MgZnSe2 [P3m1], +0.8% biaxial strain in the (0001) plane | GGA-PBEsol | ε_⊥ (normal to the (0001) plane): -0.607 %
Ti5W3C4 [R3m], -0.5% biaxial strain in the (0001) plane | GGA-PBEsol | ε_⊥ (normal to the (0001) plane): 0.374 %
rhombohedral magnesium germanium nitride [R3̄m], (0001) plane strained biaxially by +1% | GGA-PBEsol | ε_⊥ (normal to the (0001) plane): -0.247 %
rhombohedral Cu₃AuMg₂ [R3̄m], (0001) plane strained biaxially by +0.75% | GGA-PBE | ε_⊥ (normal to the (0001) plane): -0.533 %
trigonal Zn₂SSe [P3m1], (0001) plane strained biaxially by -2.4% | GGA-PBEsol | ε_⊥ (normal to the (0001) plane): 1.576 %
trigonal TaTiHfN₃ [P3̄m1], (0001) plane strained biaxially by -1.5% | LDA | ε_⊥ (normal to the (0001) plane): 1.392 %
rhombohedral Ge₂BiSb₃Te₈ [R3m], (0001) plane strained biaxially by -0.5% | GGA-PBE | ε_⊥ (normal to the (0001) plane): 0.533 %
trigonal TiZrHfN₃ [P3m1], (0001) plane strained biaxially by +0.5% | GGA-PBEsol | ε_⊥ (normal to the (0001) plane): -0.415 %
trigonal V₂SnPtSe₈ [P3m1], (0001) plane strained biaxially by -1% | rev-vdW-DF2 | ε_⊥ (normal to the (0001) plane): 1.093 %
rhombohedral Sb₁₆Te₃ [R3̄m], (0001) plane strained biaxially by +1% | PBE+D3(BJ) | ε_⊥ (normal to the (0001) plane): -1.070 %
rhombohedral Ti₃WC₄ [R3̄m], (0001) plane strained biaxially by -2% | GGA-PBEsol | ε_⊥ (normal to the (0001) plane): 1.293 %
trigonal MoWN₂ [P3̄m1], (0001) plane strained biaxially by +0.5% | GGA-PBEsol | ε_⊥ (normal to the (0001) plane): -0.324 %
trigonal AlMn₈Nb₃ [P3m1], (0001) plane strained biaxially by -2% | GGA-PBE | ε_⊥ (normal to the (0001) plane): 2.036 %
TiWS3Se [P3m1], +1.5% biaxial strain in the (0001) plane | PBE+D3(BJ) | ε_⊥ (normal to the (0001) plane): -0.549 %
trigonal Hg₂SSe [P3m1], (0001) plane strained biaxially by +1% | GGA-PBEsol | ε_⊥ (normal to the (0001) plane): -0.891 %
hexagonal lithium iodate [P6₃], (0001) plane strained biaxially by +2% | GGA-PBE | ε_⊥ (normal to the (0001) plane): -0.015 %